Crystal & Symmetry & Case & Theory & Remark & Result & lab value \\
\hline
Cu-Al compound CuAl7 & P2/m & neutral C interstitial defect, Al-rich limit, 32-atom supercell & r2SCAN meta-GGA & doubtful: it includes the strain energy of another functional's geometry & defect formation enthalpy ΔHf 1.35 eV & - \\
baddeleyite-type TiO2 & P21/c & (010) surface, 7.3 Å film & DFT (PBE) & - & CBM depth below vacuum 3.80 eV & TiO2 (rutile, P42/mnm): electron affinity = 4 eV (single crystal, derived from Au barrier height, assuming effective mass 9 m0, Au Schottky barrier) \\
Hf-Al compound HfAl3 & C2/m & neutral vacancy on the Hf sublattice, Al-rich limit, 32-atom supercell & LAK & doubtful: it includes the strain energy of another functional's geometry & defect formation enthalpy ΔHf 0.55 eV & - \\
BiSbSeTe2 & Pm & nanosheet, 2 layers thick & PBE+D3(BJ) & - & average nearest-neighbor distance ⟨dNN⟩ 2.963 Å; separation of the outermost nuclei along the surface normal 17.25 Å; mean spacing of neighbouring layers 9.866 Å & - \\